Simulation summary

With r2SCAN meta-GGA, we obtain for $\mathrm{Pd_{Si}}$ in 4H-SiC (at a hexagonal (h) Si lattice site, total spin moment 2 μB in the 0 charge state and 3 μB in the -1 charge state) a mass-weighted atomic displacement between the relaxed 0 and -1 charge states of 0.61 amu^½ Å and a largest single-atom relaxation between charge states 0 and -1 of 0.07 Å.
Calculations on $\mathrm{K_{i}}$ in low quartz (SiO$_2$) (M$_{tot}$ = 1 μ_B at q = 0, M$_{tot}$ = 0 μ_B at q = -1, metastable state at q = 0) with r2SCAN meta-GGA (remark: one charge is never the lowest (negative U)) yield a mass-weighted atomic displacement between the relaxed 0 and -1 charge states of 6.31 amu^½ Å and a largest single-atom relaxation between charge states 0 and -1 of 0.44 Å.
Calculations on C on N's site in beta-Si3N4 (P63/m) (on the N site with 3 Si neighbours at a mean 1.73 Å, net spin 1 μB at charge 0 and 0 μB at charge -1, in a metastable form at charge -1) with HISS yield a mass-weighted atomic displacement between the relaxed 0 and -1 charge states of 0.97 amu^½ Å and a largest single-atom relaxation between charge states 0 and -1 of 0.10 Å.
Calculations on the $\mathrm{V_{O}}$–$\mathrm{Al_{Ga}}$ pair in monoclinic InGaZnO$_4$ (P2/m, #10) (cation-ordered structure, O site coordinated by 1 Ga + 3 In, average distance 2.15 Å, total magnetic moment 1 μB for q = +1 and 0 μB for q = 0, metastable configuration for q = 0) with HSE06 hybrid DFT (remark: one charge is never the lowest (negative U); the pair isn't bound at some charges) yield a mass-weighted atomic displacement between the relaxed +1 and 0 charge states of 3.83 amu^½ Å and a largest single-atom relaxation between charge states +1 and 0 of 0.21 Å.